HSE06 ΔSCF gives a Si atom (bonded to 4 O at 1.58 to 1.80 Å; 0.0 Å from the defect's centre; 1.5 Å into the amorphous SiO2 from the interface) at a Si dangling bond (backed by three O) (charge +1; 1.5 Å into the amorphous SiO2 from the interface) in a stack of SiO₂-covered Si(001) (model #2) (remark: atoms' shifts narrowly missed their lab check; one small model of the interface; the frozen core made Si's shifts 12% too large in test molecules) a change in the same atom's Si 2p binding energy on introducing the defect of 1.81 eV.